When Sc-site La (LaSc) in Ag1 P2 S6 Sc1 (P3̄1c) (1 in every 4 substituted) is calculated with PBE+D3(BJ), the substitution energy E_sub is -0.3 eV.
When Se-site Sb (SbSe) (site 1 of 3) in Mo1 S5 Se3 W3 (P3m1) (1 in every 9 substituted) is calculated with AM05 (remark: doubtful: it includes the strain energy of another functional's geometry), the substitution energy E_sub is 2.3 eV.
When Pd-site Ag (AgPd) (next to 4 Au and 8 Pd) in Au1 Mg1 Pd6 (P4/mmm) (1 in every 24 substituted) is calculated with PET-OMat-S (machine-learned potential), the substitution energy E_sub is 0.1 eV.
When Ge-site Al (AlGe) (site 2 of 2) in Ge2 Hf1 O8 Zr1 (I4̄) (1 in every 4 substituted) is calculated with GGA-PBEsol (remark: doubtful: it includes the strain energy of another functional's geometry), the substitution energy E_sub is -1.3 eV.
When Ta-site vanadium in a sheet of Se2 Ta1 (1 in every 12 substituted) is calculated with MACE-MPA-0 (machine-learned potential), the substitution energy E_sub is 0.1 eV.
We ran r²SCAN+D3(BJ)-ATM on Ge-site Bi (BiGe) (site 1 of 5) in ordered Ge₂.₅Si₀.₅N₄ (Pm) (1 in every 10 substituted) and found that its substitution energy E_sub is 5.2 eV.
We ran PET-OMat-S+D3(BJ) (machine-learned potential) on Zr-site In (InZr) in t-ZrO₂ (1 in every 8 substituted) and found that its substitution energy E_sub is 7.8 eV.
We ran GGA-PBEsol on O-site Cl (ClO) (next to 4 Be) in Be3 Cu1 O4 (Amm2) (1 in every 16 substituted) (remark: doubtful: it includes the strain energy of another functional's geometry) and found that its substitution energy E_sub is 1.8 eV.
When N-site O (ON) in layered hexagonal AlN (1 in every 24 substituted) is calculated with vdW-DF2 (remark: doubtful: it includes the strain energy of another functional's geometry), the substitution energy E_sub is 0.4 eV.
We ran PBE+D3(BJ) on Te-site P (PTe) (next to 3 Mo) in Mo1 S2 Te2 W1 (P3m1) (1 in every 8 substituted) and found that its substitution energy E_sub is 0.3 eV.
We ran PET-OMat-S (machine-learned potential) on P-site Sn (SnP) in ordered AlAs₀.₅P₀.₅ (P4̄m2) (1 in every 8 substituted) and found that its substitution energy E_sub is 2.7 eV.
We ran PET-OMAD-S (machine-learned potential) on Pt-site Pd (PdPt) (site 2 of 4) in Ni1 Pt4 Si5 (P3m1) (1 in every 12 substituted) and found that its substitution energy E_sub is 0.3 eV.
When Sb substituting for Te in PbCdSeTe (R3m) (under +3% of biaxial strain in the (0001) plane (on the ordered crystal's own axes), 1 in 7) is calculated with GGA-PBEsol, the substitution energy E_sub is 1.1 eV.
We ran MACE-MPA-0 (machine-learned potential) on N-site O (ON) (site 2 of 3) in ordered Hf₀.₂Zr₀.₈N (C2/m) (1 in every 15 substituted) and found that its substitution energy E_sub is -1.5 eV.
When Te-site Br (BrTe) (site 4 of 4) in Mo4 S1 Se3 Te4 (P3m1) (1 in every 12 substituted) is calculated with rVV10, the substitution energy E_sub is 0.2 eV.
When Bi-site In (InBi) (site 1 of 3) in Bi1 Te1 (P3̄m1) (1 in every 18 substituted) is calculated with revPBE+D3(BJ) (remark: doubtful: it includes the strain energy of another functional's geometry), the substitution energy E_sub is 0.0 eV.
We ran DFT-LDA on Sb-site Te (TeSb) (site 3 of 5) in Al3 As1 Ga3 Sb5 (P1) (1 in every 10 substituted) (remark: doubtful) and found that its substitution energy E_sub is 0.0 eV.
When W-site Mo (MoW) in a sheet of Se2 W1 (1 in every 12 substituted) is calculated with SevenNet-l3i5 (machine-learned potential), the substitution energy E_sub is -0.3 eV.
When Sb-site S (SSb) in Cu1 K5 Sb2 (R3̄m) (+1.2% biaxial strain in the (0001) plane (indexed on the ordered cell), 1 in 8) is calculated with PET-OMat-S (machine-learned potential), the substitution energy E_sub is -0.9 eV.
We ran optB88-vdW on Sr-site Ca (CaSr) in Cd1 Sr1 (Pm3̄m) (1 in every 16 substituted) (remark: doubtful: it includes the strain energy of another functional's geometry) and found that its substitution energy E_sub is 0.1 eV.
When Zn substituting for Al in Al2Cu (P-3m1) (1 in 18) is calculated with MACE-MPA-0 (machine-learned potential), the substitution energy E_sub is 0.1 eV.
We ran MACE-MPA-0 (machine-learned potential) on Nb-site W (WNb) in C1 Nb1 Ta1 (P3m1) (1 in every 9 substituted) and found that its substitution energy E_sub is 0.8 eV.
When Nb-site Mo (MoNb) in Nb1 Si2 (P3₁12) (1 in every 9 substituted) is calculated with GGA-PBEsol, the substitution energy E_sub is 0.3 eV.
When In substituting for Ge in Co4GeSi3 (R3) (1 in 4) is calculated with PET-OMat-S (machine-learned potential), the substitution energy E_sub is 1.5 eV.
We ran DFT-LDA on As substituting for S (site 1 of 2) in In2SeS (R3m) (1 in 8) and found that its substitution energy E_sub is 1.8 eV.
When Ti-site In (InTi) (site 1 of 2) in ordered Zr₀.₂₅Ti₀.₇₅O₂ (C222) (1 in every 9 substituted) is calculated with MACE-MPA-0 (machine-learned potential), the substitution energy E_sub is 5.5 eV.
We ran SevenNet-0 (machine-learned potential) on Cd substituting for In in InGaTe2 (R-3m) (1 in 7) and found that its substitution energy E_sub is 0.0 eV.
When Si-site Sb (SbSi) (site 4 of 5) in ordered Sn₀.₃₇₅Si₀.₆₂₅ (R3m) (+1.6% biaxial strain in the (0001) plane, 1/20 doping) is calculated with PET-OMat-S (machine-learned potential), the substitution energy E_sub is 0.4 eV.
When Zn substituting for Ga in InGa2As2Sb (Cm) (under -1% of biaxial strain in the (001) plane (on the ordered crystal's own axes), 1 in 10) is calculated with DFT-LDA (remark: doubtful: it includes the strain energy of another functional's geometry), the substitution energy E_sub is 0.6 eV.
When Pb substituting for In in InGa3Al2N6 (P-4m2) (1 in 4) is calculated with r²SCAN (remark: doubtful: it includes the strain energy of another functional's geometry), the substitution energy E_sub is 2.7 eV.
When O-site P (PO) in lithium niobite (LiNbO₂) (1 in every 16 substituted) is calculated with r²SCAN, the substitution energy E_sub is 6.4 eV.
We ran rev-vdW-DF2 on Se-site Sb (SbSe) in S3 Se1 Ta1 W1 (P3m1) (1 in every 4 substituted) (remark: doubtful: it includes the strain energy of another functional's geometry) and found that its substitution energy E_sub is 2.3 eV.